First-principles data

* Fe2WCSn (P4/mmm), +2% biaxial strain in the (001) plane, other dimensions held: PBEsol+DMFT long-time d-shell moment in the paramagnet (maximum over sites) 1.513 μB, max. instantaneous d moment 2.146 μB, QP mass enhancement 4.171